{"formula": "In4GeS3", "sg": "I4/mmm", "case": "P = 0.5 GPa", "xc": "PBEsol", "mean atomic volume [Å3/atom]": 21.5}